First-principles data

Task: estimate the DFT (PBE) result for SnGeSi2O8 [C2].
Answer: mean electron mass 0.63 electron masses

Q: What does DFT (PBE) give for an isolated sheet of SnSiS2Te2 (remark: doubtful)?
A: The work function is 4.64 eV.

Q: What does r2SCAN+rVV10 give for Hg3ZnSe2Te2(0 1 0) [Cm] (8.7 Å thick layer)?
A: The ionization potential is 5.35 eV.

Task: estimate the DFT (PBE) result for Cd2SSe(11-20) [R-3m] (7.9 Å thick layer).
Answer: electron affinity 4.93 eV